compound  case  functional  remark  result
methylated amorphous SiO2 (a model of SiOCH), with 2.8 Si-CH3 and 1.4 OH per nm²  reaction O-H* + EtI → O-C2H5* + HI (EtI = iodoethane), 1.45 nm² cell  r²SCAN+rVV10  this method missed its lab check on barriers; one patch of a glass that a learned potential made; the slab may have a lower form  barrier height measured from the adsorbed state 2.09 eV; energy of the transition state with respect to the separated reactants 1.55 eV
Si(001)-(2×1), bare except at the reaction site  reaction PHC(CH3)3* → PH* + H* + CH2C(CH3)2(g) (β-hydride elimination; the group's β H atom goes to a surface Si atom that is three or more bonds from its site) at the two atoms of one dimer (Si-PHC(CH3)3 and Si-H), 2.36 nm² simulation cell  RPBE//r²SCAN+rVV10  not checked against measurements; the surface rearranged as it relaxed  activation barrier 1.44 eV; Eb,rev referenced to the adsorbed products 1.34 eV